Ni₃Ge₂ in P2/c, As incorporated on the Ge sublattice (6-fold site), substituted fraction x = 1/12 by r²SCAN => near-Fermi-level density of states (DOS, window half-width ≈ 0.4 eV) 0.489 states/eV per atom
Ta₅Ru₆Pt in Immm by HLE17 => near-Fermi-level density of states (DOS, window half-width ≈ 0.4 eV) 0.736 states/eV per atom
Ta₂MoRh₉ in P4/mmm by r2SCAN+SOC => near-Fermi-level density of states (DOS, window half-width ≈ 0.4 eV) 0.596 states/eV per atom
Sc3FeSi3 in C2/m by r2SCAN+SOC => near-Fermi-level density of states (DOS, window half-width ≈ 0.4 eV) 0.590 states/eV per atom